Simulation summary

perovskite-type BaTiO3, (110) film clamped to the lattice of SrRuO3, space group Amm2, pseudocubic axes a ≤ b | LDA (remark: not checked against measurements; the cell is polar, so this may be a frozen ferroelectric's response) | ionic polarization calculated from formal charges 15.6 μC cm⁻²
rutile TiO2 with 2 Ga_Ti and 1 V_O per 8-f.u. cell, lowest arrangement found, (001) film at +2% biaxial strain, space group P1, the ideal rutile cell's axes a ≤ b | LDA (remark: not checked against measurements; the cell is polar, so this may be a frozen ferroelectric's response; undoped rutile TiO2 comes out much too soft; includes local shifts around the defects) | ionic polarization calculated from formal charges 11.0 μC cm⁻²
rutile TiO2 with 2 Al for Ti and 1 O vacancy in 16 formula units, lowest arrangement found, (101) film at -2% biaxial strain, space group P1, the ideal rutile cell's axes | r²SCAN+rVV10 (remark: not checked against measurements; the rutile cell can't hold a distortion that may lower it; for one orientation of the dopants; the cell is polar, so this may be a frozen ferroelectric's response; undoped rutile TiO2 comes out much too soft; includes local shifts around the defects) | ionic polarization calculated from formal charges 7.5 μC cm⁻²
periodic anatase TiO2/ZrO2 (001) heterostructure, 3 and 1 cation planes in turn, stress-free, space group C2, the ideal anatase cell's axes a ≤ b | r²SCAN+rVV10 (remark: not checked against measurements; the cell is polar, so this may be a frozen ferroelectric's response; its symmetry isn't settled) | ionic polarization calculated from formal charges 3.8 μC cm⁻²
periodic (110) heterostructure of alternating SrTiO3 and BaZrO3 perovskite layers, 1 and 1 cation planes in turn, stress-free, space group Fmm2, pseudocubic axes a ≤ b | LDA (remark: not checked against measurements; the cell is polar, so this may be a frozen ferroelectric's response; omits the quantum motion that keeps real SrTiO3 non-polar) | ionic polarization calculated from formal charges 22.9 μC cm⁻²
Al-doped rutile TiO2 with 1 Al replacing Ti and 1 interstitial H per 16 formula units, lowest arrangement found, stress-free, space group P1, the ideal rutile cell's axes a ≤ b | GGA-PBEsol (remark: not checked against measurements; the rutile cell can't hold a distortion that may lower it; the cell is polar, so this may be a frozen ferroelectric's response; undoped rutile TiO2 comes out much too soft; includes local shifts around the defects) | ionic polarization calculated from formal charges 6.6 μC cm⁻²
defective SrTiO3 in the perovskite structure with 1 O vacancy and 1 Ti-site Ca per 8 f.u., lowest arrangement found, stress-free, space group P1, pseudocubic axes a ≤ b ≤ c | LDA (remark: not checked against measurements; the cell is polar, so this may be a frozen ferroelectric's response; omits the quantum motion that keeps real SrTiO3 non-polar; includes local shifts around the defects) | ionic polarization calculated from formal charges 9.8 μC cm⁻²
TiO2:Zn,W (rutile, 1 Zn_Ti + 1 W_Ti in 8 f.u.), lowest arrangement found, stress-free, space group Cm, the ideal rutile cell's axes a ≤ b | r²SCAN+rVV10 (remark: not checked against measurements; functionals give different space groups; the cell is polar, so this may be a frozen ferroelectric's response; undoped rutile TiO2 comes out much too soft; includes local shifts around the defects) | ionic polarization calculated from formal charges 9.1 μC cm⁻²
perovskite CaTiO3 with 1 Mg for Ti and 2 La for Ca in 8 formula units, lowest arrangement found, stress-free, space group P1, pseudocubic axes a ≤ b ≤ c | GGA-PBEsol (remark: not checked against measurements; the perovskite cell's tilts and polarity may come from its cation order; functionals disagree on how polar it is; the cell is polar, so this may be a frozen ferroelectric's response; includes local shifts around the defects) | ionic polarization calculated from formal charges 8.7 μC cm⁻²
perovskite-phase BaTiO3 with 2 interstitial hydrogen and 1 barium vacancy for every 8 formula units, lowest arrangement found, stress-free, space group P1, pseudocubic axes a ≤ b ≤ c | GGA-PBEsol (remark: not checked against measurements; the cell is polar, so this may be a frozen ferroelectric's response; includes local shifts around the defects) | ionic polarization calculated from formal charges 18.0 μC cm⁻²
(Y, Ta) co-doped BaTiO3 perovskite (1 Y and 1 Ta on Ti sites per 8 f.u.), lowest arrangement found, stress-free, space group Cm, pseudocubic axes a ≤ b ≤ c | r²SCAN+rVV10 (remark: not checked against measurements; the cell is polar, so this may be a frozen ferroelectric's response; includes local shifts around the defects) | ionic polarization calculated from formal charges 24.0 μC cm⁻²
perovskite-type SrTiO3, (001) film at +2% biaxial strain, space group Ima2, pseudocubic axes a ≤ b | LDA (remark: not checked against measurements; the cell is polar, so this may be a frozen ferroelectric's response; omits the quantum motion that keeps real SrTiO3 non-polar) | ionic polarization calculated from formal charges 22.6 μC cm⁻²